First-principles data

monoclinic Rb4In2O3 (C2/m) by HSE06 => theoretical band gap 1.11 eV